Relaxed structures from a DFT study of Al on C's site next to S on C's site in C (Fd-3m)

They can include metastable forms and reference structures, such as a clean host or a free molecule. Learned potentials proposed many of the starting structures, and made any amorphous part.

A periodic cell (AlC254S, charge +1), relaxed in HSE06:
256
Lattice="-7.0907 7.0907 7.0907 7.0907 -7.0907 7.0907 7.0907 7.0907 -7.0907" pbc="T T T"
C 6.201 6.202 -6.201
C 7.087 5.32 -5.316
C 5.317 7.091 -5.315
C 6.202 4.431 -4.431
C 4.433 6.205 -4.431
C 3.549 3.546 -3.546
C 7.085 3.546 -3.544
C 5.318 5.318 -3.546
C 3.551 7.097 -3.545
C 2.666 2.663 -2.657
C 4.433 4.43 -2.662
C 7.966 4.435 -2.657
C 2.671 6.216 -2.661
C 6.203 6.204 -2.662
C 4.434 7.979 -2.662
C 9.71 2.655 -2.623
C 3.547 1.773 -1.772
C 7.083 1.772 -1.77
C 5.317 3.539 -1.778
C 8.841 3.55 -1.754
C 1.79 3.556 -1.767
C 3.55 5.317 -1.778
C 7.086 5.316 -1.776
C 5.318 7.089 -1.779
C 3.545 8.863 -1.778
C 10.578 1.758 -1.719
C 2.662 0.889 -0.884
C 6.2 0.887 -0.886
C 4.432 2.657 -0.887
C 7.963 2.656 -0.875
C 2.668 4.435 -0.884
C 6.201 4.419 -0.897
C 0.889 6.213 -0.882
C 4.434 6.193 -0.9
C 2.656 7.976 -0.896
C 9.707 0.886 -0.844
C 0.924 2.67 -0.848
C -0.001 0 0.003
C 3.546 0.003 -0.001
C 7.086 0.004 0.002
C 10.625 -0.005 0.018
C 1.791 1.777 0.019
C 5.316 1.773 0.001
C 8.84 1.771 0.024
C 3.549 3.543 0.002
C 7.084 3.54 0.001
C 0.005 3.556 0.018
C 1.773 5.317 0.001
C 5.32 5.294 -0.023
C 3.54 7.073 -0.022
C 1.752 8.86 -0.02
C 6.204 6.163 0.845
C 4.435 7.941 0.847
C 2.656 -0.881 0.884
C 6.205 -0.876 0.884
C 9.746 -0.888 0.896
C 0.888 0.889 0.89
C 4.431 0.889 0.887
C 7.965 0.889 0.9
C 11.518 0.885 0.894
C -0.886 2.663 0.894
C 2.668 2.658 0.897
C 6.2 2.657 0.889
C 9.745 2.658 0.894
C 0.888 4.435 0.896
C 4.433 4.424 0.882
C 7.979 4.423 0.884
C -0.889 6.216 0.9
C 2.656 6.197 0.884
C 0.875 7.976 0.884
C 2.626 9.747 0.854
C 0.881 11.525 0.884
C 5.333 7.037 1.716
C 3.454 8.781 1.682
C 3.545 -1.76 1.773
C 7.108 -1.75 1.769
C 10.638 -1.774 1.777
C 1.771 0.003 1.774
C 5.318 0.006 1.773
C 8.864 0.006 1.778
C -0.001 1.773 1.776
C 3.549 1.774 1.778
C 7.084 1.773 1.779
C 10.635 1.774 1.777
C -1.774 3.546 1.777
C 1.774 3.543 1.777
C 5.317 3.541 1.772
C 8.865 3.542 1.775
C -0.007 5.317 1.778
C 3.542 5.309 1.77
C 7.096 5.3 1.762
C -1.773 7.097 1.779
C 1.75 7.073 1.769
C -0.006 8.863 1.773
C -1.774 10.632 1.778
C 1.76 10.636 1.773
C 9.757 -2.655 2.661
C 2.626 -2.626 2.663
C 6.24 -2.62 2.663
C 0.877 -0.877 2.659
C 4.432 -0.876 2.66
C 7.988 -0.872 2.662
C -0.888 0.888 2.66
C 2.659 0.889 2.659
C 6.202 0.89 2.662
C 9.751 0.89 2.661
C -2.658 2.657 2.661
C 0.885 2.657 2.66
C 4.433 2.657 2.661
C 7.976 2.658 2.661
C -0.89 4.43 2.661
C 2.654 4.424 2.661
C 6.205 4.424 2.656
C -2.659 6.205 2.661
C 0.872 6.193 2.662
C 4.427 6.19 2.655
C 2.619 7.941 2.663
C -0.891 7.979 2.662
C -2.658 9.748 2.661
C 0.876 9.749 2.66
C 1.752 -1.753 3.549
C 5.321 -1.755 3.549
C 8.887 -1.75 3.548
C -0.005 0.004 3.544
C 3.545 0.006 3.546
C 7.092 0.007 3.547
C -1.773 1.772 3.545
C 1.772 1.773 3.544
C 5.318 1.774 3.546
C 8.863 1.774 3.546
C -3.541 3.541 3.545
C -0.007 3.539 3.545
C 3.544 3.541 3.545
C 7.09 3.543 3.545
C -1.775 5.318 3.546
C 1.749 5.294 3.548
C 5.313 5.307 3.541
C -3.543 7.091 3.545
C -0.007 7.089 3.547
C -1.774 8.863 3.546
C 1.754 8.86 3.549
C 3.454 -3.454 3.628
C 7.144 -3.488 3.561
C 3.488 7.037 3.561
C 8.018 -2.617 4.432
C 2.656 -0.876 4.434
C 6.21 -0.875 4.438
C 0.886 0.887 4.428
C 4.434 0.89 4.43
C 7.977 0.89 4.431
C -0.888 2.656 4.428
C 2.661 2.657 4.429
C 6.203 2.659 4.431
C 9.75 2.659 4.43
C -2.659 4.431 4.43
C 0.874 4.419 4.43
C 4.427 4.424 4.433
C 7.979 4.428 4.429
C -4.429 6.202 4.429
C -0.891 6.204 4.431
C 2.617 6.163 4.432
C 6.197 6.186 4.425
C -2.659 7.978 4.431
C 0.874 7.971 4.438
C -0.891 9.747 4.43
C 4.435 -2.62 4.468
C 6.345 -4.225 4.573
C 4.225 7.836 4.573
C 3.54 -1.75 5.336
C 7.099 -1.755 5.327
C 1.774 0.004 5.315
C 5.318 0.007 5.321
C 8.865 0.004 5.315
C 0.002 1.772 5.311
C 3.551 1.773 5.312
C 7.086 1.774 5.314
C -1.773 3.546 5.313
C 1.773 3.54 5.312
C 5.317 3.543 5.318
C 8.861 3.544 5.315
C -3.545 5.32 5.315
C -0.004 5.316 5.315
C 3.534 5.3 5.324
C 7.09 5.315 5.318
C -5.316 7.091 5.318
C -1.775 7.095 5.314
C 1.755 7.082 5.327
C 7.141 -5.273 5.369
C 5.333 -3.488 5.372
C 5.272 7.04 5.369
C 6.197 -6.198 6.223
C 4.427 -4.427 6.219
C 2.656 -2.656 6.213
C 6.204 -2.617 6.247
C 0.889 -0.89 6.196
C 4.434 -0.872 6.216
C -0.881 0.881 6.193
C 2.671 0.889 6.193
C 6.203 0.89 6.205
C -2.659 2.659 6.195
C 0.897 2.656 6.191
C 4.433 2.658 6.204
C 7.967 2.659 6.196
C -4.435 4.434 6.199
C -0.885 4.435 6.194
C 2.655 4.423 6.207
C 6.201 4.428 6.207
C -2.66 6.214 6.196
C 0.877 6.201 6.208
C 4.421 6.166 6.243
C 5.313 -5.313 7.102
C 3.542 -3.542 7.1
C 1.772 -1.773 7.092
C 5.32 -1.75 7.115
C 0.008 -0.008 7.074
C 3.55 0.006 7.092
C 7.086 0.004 7.093
C -1.77 1.77 7.073
C 1.796 1.771 7.068
C 5.318 1.774 7.091
C -3.546 3.546 7.079
C 0.017 3.55 7.069
C 3.547 3.542 7.093
C 7.087 3.544 7.089
C -5.32 5.32 7.089
C -1.77 5.338 7.071
C 1.773 5.318 7.091
C 5.314 5.299 7.11
C 0.928 0.886 7.936
C -0.851 2.655 7.938
C -2.656 4.465 7.945
C 4.433 -2.655 7.985
C 2.668 -0.888 7.974
C 4.433 0.89 7.979
C 2.666 2.658 7.973
C 6.202 2.659 7.978
C 0.894 4.435 7.974
C 4.432 4.422 7.987
C 0.053 1.758 8.806
C -1.691 3.636 8.773
C 3.549 -1.774 8.866
C 1.79 -0.005 8.853
C 3.549 1.774 8.863
C 1.781 3.548 8.861
C -0.746 0.746 9.544
C 0.924 -0.925 9.739
C 2.666 0.885 9.746
C 0.9 2.663 9.746
C 2.668 -2.669 9.751
S -2.644 2.643 9.766
C 1.791 -1.791 10.633
C 0.05 -0.051 10.591
C 1.783 1.777 10.632
Al -1.452 1.452 10.957
C 0.904 0.893 11.516
C 0.883 -0.883 13.293

A periodic cell (AlC254S, net moment 1 μB), relaxed in HSE06:
256
Lattice="-7.0907 7.0907 7.0907 7.0907 -7.0907 7.0907 7.0907 7.0907 -7.0907" pbc="T T T"
C 7.085 5.321 -5.318
C 5.318 7.093 -5.317
C 6.201 4.432 -4.432
C 4.435 6.208 -4.43
C 3.55 3.546 -3.547
C 5.318 5.32 -3.545
C 3.554 7.1 -3.543
C 9.722 2.649 -2.65
C 2.667 2.662 -2.658
C 4.433 4.43 -2.662
C 7.967 4.435 -2.662
C 2.674 6.217 -2.66
C 6.202 6.207 -2.658
C 4.434 7.981 -2.656
C 2.661 9.75 -2.655
C 3.547 1.773 -1.773
C 7.082 1.772 -1.772
C 5.317 3.54 -1.779
C 8.849 3.546 -1.77
C 1.791 3.554 -1.767
C 3.55 5.316 -1.778
C 7.087 5.317 -1.776
C 5.316 7.092 -1.77
C 3.544 8.863 -1.768
C 1.772 10.633 -1.769
C 10.586 1.753 -1.735
C 2.662 0.889 -0.885
C 6.202 0.891 -0.887
C 9.713 0.888 -0.854
C 0.92 2.663 -0.855
C 4.432 2.658 -0.887
C 7.968 2.657 -0.883
C 2.666 4.431 -0.884
C 6.202 4.42 -0.898
C 0.886 6.209 -0.883
C 4.43 6.19 -0.897
C 2.65 7.971 -0.894
C 3.547 0.007 -0.003
C 7.093 0.013 0
C 10.631 -0.003 0.011
C 1.789 1.776 0.016
C 5.317 1.775 0
C 8.846 1.774 0.017
C 0.002 3.55 0.011
C 3.548 3.542 0.002
C 7.088 3.541 -0.003
C 1.767 5.309 -0.001
C 5.319 5.294 -0.02
C 3.532 7.062 -0.019
C 1.732 8.852 -0.026
C 2.658 -0.878 0.884
C 6.219 -0.86 0.882
C 9.754 -0.882 0.892
C 13.292 -0.887 0.888
C 0.887 0.889 0.888
C 4.433 0.892 0.886
C 7.973 0.896 0.896
C 11.521 0.887 0.889
C -0.888 2.659 0.889
C 2.666 2.657 0.895
C 6.203 2.659 0.887
C 9.749 2.659 0.889
C 0.881 4.427 0.892
C 4.432 4.423 0.883
C 7.98 4.423 0.882
C -0.897 6.207 0.896
C 2.643 6.183 0.885
C 6.2 6.165 0.851
C 4.402 7.931 0.866
C 0.86 7.962 0.882
C 2.594 9.716 0.856
C 0.877 11.523 0.884
C 5.327 7.038 1.728
C 3.344 8.696 1.693
C 3.551 -1.751 1.77
C 10.642 -1.771 1.776
C 7.142 -1.717 1.773
C 1.769 0.005 1.773
C 5.324 0.013 1.771
C 8.878 0.019 1.777
C -0.003 1.772 1.774
C 3.548 1.774 1.777
C 7.089 1.777 1.777
C 10.64 1.777 1.775
C 1.77 3.539 1.776
C 5.318 3.542 1.772
C 8.867 3.542 1.773
C -0.02 5.303 1.777
C 3.538 5.304 1.771
C 7.097 5.301 1.764
C 1.717 7.039 1.773
C -1.778 7.092 1.777
C -0.014 8.857 1.771
C -1.775 10.632 1.777
C 1.75 10.63 1.77
C 9.761 -2.652 2.66
C 2.622 -2.622 2.656
C 6.283 -2.573 2.663
C 0.874 -0.874 2.658
C 4.437 -0.869 2.659
C 8.009 -0.852 2.66
C -0.889 0.889 2.661
C 2.658 0.889 2.659
C 6.206 0.895 2.661
C 9.759 0.897 2.661
C -2.658 2.657 2.662
C 0.882 2.655 2.661
C 4.433 2.658 2.659
C 7.979 2.661 2.661
C -0.898 4.421 2.661
C 2.651 4.42 2.66
C 6.206 4.424 2.656
C -2.661 6.202 2.661
C 0.851 6.172 2.66
C 4.423 6.185 2.658
C 2.572 7.898 2.663
C -0.896 7.974 2.661
C -2.658 9.748 2.659
C 0.869 9.744 2.659
C 1.749 -1.75 3.541
C 5.334 -1.743 3.545
C 8.893 -1.745 3.548
C -0.007 0.006 3.546
C 3.545 0.008 3.544
C 7.099 0.014 3.545
C -1.774 1.773 3.548
C 1.77 1.772 3.546
C 5.318 1.776 3.544
C 8.867 1.777 3.547
C -3.54 3.54 3.548
C -0.01 3.536 3.548
C 3.544 3.54 3.544
C 7.092 3.543 3.546
C -1.778 5.314 3.547
C 1.744 5.287 3.548
C 5.314 5.306 3.542
C -3.544 7.089 3.546
C -0.015 7.082 3.545
C 1.742 8.846 3.545
C -1.776 8.863 3.544
C -0.009 10.635 3.544
C 3.463 -3.464 3.583
C 7.154 -3.481 3.562
C 3.481 7.026 3.562
C 4.441 -2.632 4.441
C 8.024 -2.616 4.433
C 2.655 -0.877 4.428
C 6.213 -0.868 4.437
C 0.883 0.888 4.432
C 4.434 0.891 4.429
C 7.978 0.893 4.431
C -0.891 2.656 4.435
C 2.66 2.657 4.428
C 6.201 2.659 4.429
C -2.66 4.429 4.435
C 0.873 4.416 4.431
C 4.428 4.423 4.432
C 7.982 4.427 4.432
C -4.428 6.199 4.432
C -0.894 6.203 4.431
C 2.616 6.157 4.433
C 6.201 6.189 4.425
C -2.66 7.979 4.429
C 0.868 7.968 4.437
C -0.892 9.747 4.429
C 6.353 -4.245 4.564
C 4.244 7.828 4.564
C 3.544 -1.759 5.321
C 7.099 -1.756 5.324
C 1.773 0.003 5.314
C 5.318 0.008 5.318
C 8.864 0.003 5.315
C -0.002 1.774 5.321
C 3.55 1.773 5.312
C 7.082 1.775 5.311
C -1.773 3.546 5.322
C 1.774 3.54 5.313
C 5.317 3.543 5.317
C -3.543 5.318 5.321
C -0.003 5.317 5.314
C 3.536 5.299 5.323
C 7.09 5.314 5.317
C -5.315 7.09 5.317
C -1.775 7.099 5.311
C 1.755 7.081 5.324
C 7.136 -5.283 5.355
C 5.337 -3.496 5.356
C 5.282 7.045 5.355
C 6.199 -6.2 6.21
C 4.43 -4.43 6.207
C 2.659 -2.659 6.202
C 6.202 -2.623 6.237
C 0.888 -0.888 6.197
C 4.433 -0.878 6.208
C -0.889 0.888 6.212
C 2.67 0.888 6.193
C 6.199 0.889 6.203
C -2.66 2.66 6.212
C 0.9 2.66 6.194
C 4.432 2.658 6.203
C 7.959 2.655 6.192
C -4.43 4.43 6.213
C -0.881 4.44 6.197
C 2.659 4.424 6.206
C 6.201 4.428 6.206
C -2.656 6.222 6.192
C 0.881 6.204 6.207
C 4.428 6.17 6.236
C 7.089 -7.09 7.09
C 5.315 -5.316 7.093
C 3.544 -3.545 7.091
C 1.774 -1.774 7.087
C 5.316 -1.756 7.108
C 0.005 -0.005 7.081
C 3.549 0.002 7.088
C 7.077 -0.003 7.091
C -1.784 1.783 7.107
C 1.796 1.771 7.07
C 5.315 1.773 7.09
C -3.538 3.537 7.104
C 3.548 3.542 7.093
C 7.084 3.543 7.088
C 0.028 3.558 7.072
C -5.319 5.318 7.093
C 1.781 5.323 7.09
C 5.314 5.301 7.107
C -1.762 5.358 7.065
C 0.925 0.89 7.942
C -2.626 4.496 7.946
C 4.431 -2.659 7.98
C 2.667 -0.89 7.972
C 4.431 0.887 7.977
C -0.841 2.688 7.957
C 2.667 2.658 7.974
C 6.198 2.657 7.977
C 0.907 4.447 7.975
C 4.433 4.424 7.986
C 0.052 1.763 8.819
C -1.606 3.746 8.784
C 5.313 -3.55 8.866
C 3.548 -1.777 8.864
C 1.789 -0.007 8.855
C 3.548 1.772 8.862
C 1.786 3.552 8.862
C -0.733 0.732 9.566
S -2.697 2.697 9.574
C 0.926 -0.926 9.745
C 2.666 0.884 9.747
C 0.905 2.667 9.749
C 2.67 -2.671 9.752
C 1.793 -1.794 10.634
C 0.05 -0.05 10.598
C 1.784 1.776 10.633
Al -1.582 1.581 10.815
C 0.901 0.889 11.515
C 0.885 -0.885 13.293

A periodic cell (AlC254S, charge -1), relaxed in HSE06:
256
Lattice="-7.0907 7.0907 7.0907 7.0907 -7.0907 7.0907 7.0907 7.0907 -7.0907" pbc="T T T"
C 7.085 5.32 -5.318
C 5.319 7.094 -5.317
C 6.201 4.433 -4.431
C 4.437 6.211 -4.429
C 3.551 3.547 -3.547
C 5.318 5.322 -3.543
C 3.557 7.103 -3.539
C 2.667 2.662 -2.658
C 4.433 4.43 -2.662
C 7.97 4.434 -2.666
C 2.675 6.217 -2.658
C 6.202 6.209 -2.654
C 4.434 7.983 -2.648
C 2.662 9.751 -2.649
C 3.547 1.774 -1.773
C 7.081 1.772 -1.773
C 5.317 3.541 -1.778
C 8.856 3.542 -1.781
C 1.791 3.553 -1.767
C 3.55 5.315 -1.776
C 7.089 5.317 -1.776
C 5.314 7.095 -1.761
C 3.543 8.864 -1.757
C 1.773 10.632 -1.763
C 10.592 1.751 -1.746
C 2.662 0.89 -0.885
C 6.203 0.895 -0.888
C 9.718 0.89 -0.86
C 0.915 2.659 -0.861
C 4.432 2.659 -0.887
C 7.972 2.659 -0.888
C 2.664 4.428 -0.884
C 6.203 4.421 -0.897
C 0.882 6.206 -0.883
C 4.426 6.188 -0.894
C 2.643 7.966 -0.89
C 3.548 0.009 -0.003
C 7.101 0.022 0
C 10.636 0.001 0.008
C 1.786 1.775 0.013
C 5.318 1.777 0
C 8.852 1.778 0.013
C -0.001 3.545 0.008
C 3.547 3.541 0.002
C 7.091 3.543 -0.005
C 1.761 5.302 0
C 5.318 5.296 -0.017
C 3.523 7.054 -0.015
C 1.713 8.841 -0.03
C 2.661 -0.877 0.885
C 9.761 -0.875 0.891
C 13.293 -0.886 0.887
C 6.233 -0.845 0.882
C 0.886 0.888 0.887
C 4.434 0.895 0.887
C 7.981 0.904 0.894
C 11.524 0.89 0.887
C 2.664 2.656 0.894
C 6.206 2.661 0.886
C 9.752 2.662 0.887
C 0.874 4.42 0.891
C 4.43 4.422 0.884
C 7.981 4.425 0.881
C 2.631 6.172 0.886
C 6.196 6.169 0.857
C 0.844 7.948 0.882
C 4.371 7.92 0.88
C 2.565 9.683 0.856
C 0.876 11.519 0.885
C 5.319 7.041 1.737
C 3.271 8.637 1.704
C 10.645 -1.767 1.776
C 3.561 -1.746 1.768
C 7.167 -1.692 1.778
C 1.77 0.005 1.772
C 5.329 0.019 1.771
C 8.89 0.031 1.777
C -0.004 1.771 1.774
C 3.548 1.775 1.776
C 7.093 1.781 1.777
C 10.643 1.78 1.775
C 1.766 3.536 1.776
C 5.319 3.543 1.772
C 8.869 3.544 1.773
C -0.032 5.291 1.777
C 3.534 5.3 1.772
C 7.096 5.303 1.766
C 1.691 7.013 1.778
C -0.02 8.851 1.771
C -1.776 10.633 1.776
C 1.745 10.619 1.768
C 2.629 -2.629 2.649
C 9.764 -2.649 2.66
C 6.317 -2.539 2.666
C 0.874 -0.875 2.658
C 4.443 -0.865 2.659
C 8.025 -0.835 2.66
C -0.89 0.889 2.663
C 2.657 0.89 2.66
C 6.21 0.9 2.66
C 9.766 0.904 2.662
C -2.658 2.657 2.664
C 0.879 2.653 2.662
C 4.432 2.658 2.659
C 7.982 2.663 2.662
C -0.905 4.415 2.662
C 2.648 4.417 2.66
C 6.206 4.426 2.657
C 0.835 6.156 2.66
C 4.418 6.182 2.661
C 2.538 7.864 2.666
C -0.901 7.971 2.66
C -2.659 9.749 2.659
C 0.865 9.738 2.659
C 3.483 -3.484 3.548
C 1.753 -1.753 3.535
C 5.346 -1.735 3.544
C 8.898 -1.741 3.548
C -0.007 0.006 3.547
C 3.547 0.009 3.543
C 7.105 0.021 3.546
C 1.768 1.772 3.548
C 5.318 1.778 3.543
C 3.543 3.539 3.544
C 7.093 3.545 3.547
C 1.74 5.283 3.548
C 5.314 5.307 3.544
C -3.545 7.088 3.547
C -0.021 7.076 3.546
C 1.734 8.835 3.544
C -1.778 8.863 3.543
C -0.009 10.634 3.543
C 7.16 -3.476 3.564
C -1.774 1.773 3.553
C 8.87 1.78 3.55
C -3.54 3.54 3.552
C -0.013 3.534 3.551
C -1.781 5.311 3.55
C 3.476 7.021 3.564
C 4.447 -2.642 4.421
C 8.027 -2.616 4.435
C 2.657 -0.88 4.424
C 6.215 -0.863 4.438
C 0.881 0.888 4.436
C 4.433 0.892 4.429
C 7.979 0.896 4.432
C -0.893 2.656 4.442
C 2.66 2.657 4.429
C 6.2 2.66 4.428
C -2.66 4.428 4.442
C 0.873 4.415 4.432
C 4.428 4.424 4.432
C 7.982 4.427 4.435
C -4.428 6.198 4.435
C -0.896 6.202 4.432
C 2.616 6.154 4.435
C 6.203 6.194 4.424
C -2.66 7.981 4.428
C 0.862 7.966 4.438
C -0.893 9.748 4.429
C 2.642 9.733 4.421
C 6.347 -4.263 4.55
C 4.263 7.834 4.55
C 7.128 -5.289 5.343
C 5.34 -3.502 5.345
C 3.548 -1.766 5.31
C 7.099 -1.756 5.323
C 1.773 0.001 5.314
C 5.318 0.009 5.318
C 8.862 0.001 5.315
C -0.005 1.776 5.33
C 3.549 1.773 5.313
C 7.078 1.775 5.31
C -1.774 3.547 5.333
C 1.775 3.54 5.314
C 5.316 3.543 5.317
C -3.542 5.318 5.327
C -0.002 5.319 5.315
C 3.537 5.299 5.324
C 7.09 5.315 5.317
C -5.316 7.091 5.317
C -1.776 7.103 5.31
C 1.756 7.082 5.323
C 5.288 7.053 5.343
C 6.199 -6.2 6.202
C 4.431 -4.432 6.2
C 2.661 -2.661 6.194
C 6.2 -2.628 6.231
C 0.887 -0.887 6.199
C 4.432 -0.882 6.202
C -0.894 0.894 6.227
C 2.669 0.887 6.194
C 6.195 0.887 6.203
C -2.662 2.662 6.23
C 0.902 2.664 6.197
C 4.431 2.658 6.204
C 7.951 2.652 6.191
C -4.427 4.427 6.223
C -0.876 4.448 6.201
C 2.662 4.426 6.207
C 6.2 4.429 6.205
C -2.652 6.229 6.191
C 0.884 6.208 6.208
C 4.431 6.175 6.229
C 7.088 -7.089 7.088
C 5.316 -5.317 7.088
C 3.545 -3.546 7.086
C 1.775 -1.775 7.084
C 5.312 -1.762 7.104
C 0.002 -0.002 7.087
C 3.547 -0.001 7.086
C 7.068 -0.01 7.09
C -1.797 1.797 7.138
C 1.794 1.772 7.073
C 5.313 1.772 7.09
C -3.53 3.53 7.13
C 3.549 3.543 7.093
C 7.081 3.542 7.088
C 0.036 3.567 7.076
C -5.317 5.317 7.095
C 1.788 5.329 7.091
C 5.315 5.304 7.104
C -1.751 5.377 7.061
C 0.921 0.894 7.948
C -2.593 4.525 7.947
C 6.201 -4.434 7.978
C 4.428 -2.661 7.977
C 2.665 -0.891 7.972
C 6.186 -0.891 7.985
C 4.429 0.884 7.976
C -0.83 2.719 7.971
C 2.668 2.66 7.975
C 6.196 2.656 7.977
C 4.434 4.427 7.985
C 0.918 4.459 7.977
C 0.049 1.771 8.828
C -1.547 3.819 8.795
C 5.31 -3.553 8.866
C 3.546 -1.779 8.864
C 1.787 -0.006 8.856
C 5.309 -0.003 8.868
C 3.548 1.771 8.863
C 1.79 3.557 8.863
S -2.741 2.74 9.393
C -0.736 0.736 9.588
C 0.923 -0.924 9.749
C 2.665 0.884 9.748
C 2.67 -2.671 9.754
C 4.427 -0.891 9.752
C 0.908 2.672 9.752
C 1.793 -1.794 10.636
C 0.045 -0.046 10.602
C 1.783 1.776 10.634
Al -1.685 1.684 10.701
C 0.897 0.888 11.515
C 0.886 -0.886 13.294
